Simulation summary

| crystal | space group | case | functional | remark | result |
|---|---|---|---|---|---|
| Ni2Cu3 | C2/m | - | DFT (LDA) | - | density of states within about 0.2 eV of the Fermi level 0.755 states/eV per atom |
| CoFe2Mn2 | C2/m | - | DFT-r2SCAN | - | density of states within about 0.2 eV of the Fermi level 0.855 states/eV per atom; spin polarisation near the Fermi level 49.13 %; largest spin moment on one atom 2.540 μB |
| o-zirconium ruthenium phosphide | - | (001) surface, 14.6-Å-thick slab | r2SCAN+rVV10 | - | density of states within about 0.2 eV of the Fermi level 0.687 states/eV per atom |
| Bi2Ca | Cmcm | (001) surface, 6.8-Å-thick slab | r2SCAN+rVV10 | doubtful | density of states within about 0.2 eV of the Fermi level 0.924 states/eV per atom |
| CoCrIrPb | F-43m | (110) surface, 6.7-Å-thick slab | DFT-PBE | doubtful | density of states within about 0.2 eV of the Fermi level 1.267 states/eV per atom; spin polarisation near the Fermi level 53.41 %; largest spin moment on one atom 3.247 μB |
| HfSn2 | - | (0001)-cut slab, about 13 Å thick, with indium in place of the outermost tin | vdW-DF-C09 | - | density of states within about 0.2 eV of the Fermi level 0.615 states/eV per atom |
| MnAlGe (manganese aluminum germanide) | - | (100)-cut slab, about 10 Å thick, with sodium in place of the outermost manganese | PBE+rVV10L | - | density of states within about 0.2 eV of the Fermi level 0.492 states/eV per atom; spin polarisation near the Fermi level -6.69 %; largest spin moment on one atom 2.458 μB |
| Pb (metallic lead) | - | (0001)-cut slab, film thickness ~15 Å | DFT-PBEsol | - | density of states within about 0.2 eV of the Fermi level 0.658 states/eV per atom |
| Co2NiSi6 | P-3m1 | (10-10) surface, 6.5 Å film | DFT (LDA) | - | density of states within about 0.2 eV of the Fermi level 0.500 states/eV per atom |
| orthorhombic platinum silicide | Pnma | - | vdW-DF-cx | - | density of states within about 0.2 eV of the Fermi level 0.230 states/eV per atom |
| C2NbTa | R-3m | (11-20) surface, 6.3-Å-thick slab | DFT-PBEsol | - | density of states within about 0.2 eV of the Fermi level 0.429 states/eV per atom |
| GeMoSi3W | Amm2 | (010) surface, 6.9-Å-thick slab | DFT-r2SCAN | - | density of states within about 0.2 eV of the Fermi level 0.597 states/eV per atom |